First-principles data

When Li6YScO6 (R3) is calculated with r²SCAN, the formation energy is -2.6 eV per atom.
We ran r²SCAN on LuYNi2 (Pmc21) and found that its magnetic moment is 0.0 μB per atom.
We ran HSE06 with spin-orbit coupling on La2PdPtBi2 (P3m1) and found that its computed band gap is 0.0 eV.
When MoS2 (P63/mmc) is measured, the density is 4.998 g/cm³ (molybdenite, 299 K) and the cohesive energy is 5.18 eV per atom. We ran r2SCAN+rVV10 on 2H-MoS2 (P63/mmc) and found that its density is 4.86 g/cm³, its energy above competing phases is 5 meV/atom and its cohesive energy is 5.04 eV/atom.
We ran r²SCAN on In5SbAs4 (Imm2) and found that its density is 5.55 g/cm³, its energy above competing phases is 11 meV/atom and its cohesive energy is 2.95 eV/atom.
We ran r²SCAN on Ag2WS4 (P-42c) and found that its magnetic moment is 0.0 μB per atom.
When LiIrSn4 (I422) is calculated with GGA-PBE, the magnetic moment is 0.0 μB per atom.
When CaEu3Se4 (Cmmm) is calculated with r2SCAN+rVV10, the density is 6.11 g/cm³, the energy above competing phases is 10 meV/atom, the cohesive energy is 4.87 eV/atom and the states at Fermi level is 0.22 per eV per atom.
When VOs2 (P-6) is calculated with r²SCAN, the magnetic moment is 0.0 μB per atom.
We ran r2SCAN+U+rVV10 on Mo2Cl7 (Cmm2) and found that its largest atomic moment is 1.80 μB, its magnetisation is 0.00 T and its size of the spin polarisation at Fermi level is 0.0 %.
We ran r2SCAN+rVV10 on BaCa4Sb4 (Cmce) and found that its density is 4.38 g/cm³, its energy above competing phases is 98 meV/atom and its cohesive energy is 3.60 eV/atom.
We ran r²SCAN on CsK2Sc(PO4)2 (P-3m1) and found that its formation energy is -2.8 eV per atom.
We ran PBEsol+DMFT at 600 K with a fixed double counting on Mn4Ni3Cu3Si2 (P-6m2) (double counting: fixed, kelvin: 600) and found that its magnetic ions' share of the states at the poorer edge of the gap by DMFT, taken as 0 if there is no gap or a wide band sets it is 0.0 %.
We ran r2SCAN+U on Na3Fe4O8 (R-3m) and found that its volume is 11 Å³ per atom.
When Ba3PtSn (Pnma) is calculated with r²SCAN, the computed band gap is 0.1 eV.
When Sc3Co2Cd (P4/mmm) is calculated with r²SCAN, the largest atomic moment is 1.34 μB, the magnetisation is 0.00 T, the size of the spin polarisation at Fermi level is 0.0 % and the lead of parallel spins over the best other order is -10 meV per magnetic atom.